Calculated properties

## tetragonal GdCoSi3 [I4mm, No. 107], (100)-oriented surface, 4.0-Å-thick slab
DFT-HSE06 results
E_vac − EF: 4.3 eV

## ScZrBi, (001) film, about 8 Å thick (on the ordered crystal's own axes), with Li for the outermost Sc
mTASK results
E_vac − EF: 3.4 eV

## tetragonal TiMnSb [P4/nmm, No. 129], (100)-oriented surface, 6.1-Å-thick slab
DFT-r2SCAN results
remark: doubtful
E_vac − EF: 4.1 eV

## tetragonal Hf2Al [I4/mcm, No. 140], (100)-oriented surface, 16.9-Å-thick slab
r2SCAN+rVV10+SOC results
E_vac − EF: 3.4 eV